According to WC, Al1 In5 P6 (P-4m2) (remark: doubtful: it includes the strain energy of another functional's geometry) has a formation energy of -0.25 eV per atom.
According to GGA-PBEsol, ordered Hf0.4Zr0.6N (R-3m) (remark: doubtful: it includes the strain energy of another functional's geometry) has a formation energy of -2.17 eV per atom.
According to GGA-PBEsol, α-cristobalite silicon dioxide (+2.4% biaxial strain parallel to (001)) has a strain normal to the (001) plane of 1.063 %.
According to GGA-PBE, ordered Sc0.25In0.375Al0.375N (Cmm2) has a lattice constant a of 6.747 Å, a lattice constant b of 6.760 Å, a lattice constant c of 9.473 Å, a density of 4.822 g/cm³, a mean distance to the nearest neighbour of 2.017 Å and a shortest distance from In to its first shell of neighbours of 2.164 Å.
At the HSE06@PBE level, SrBr2 (Fm-3m) (on the lattice of SrCl2) shows a computed band gap of 5.43 eV.
At the r2SCAN+rVV10 level, CdI2-type hafnium(IV) selenide (-2% biaxial strain parallel to (0001)) shows a volume of 24.4 Å³ per atom.
According to revPBE, Ga8P5As3 (Pm) has a volume of 22.7 Å³ per atom.
At the r²SCAN level, niobium monophosphide (P-6m2) shows a lowest optical phonon at the zone centre (negative if imaginary) of 312.1 cm⁻¹.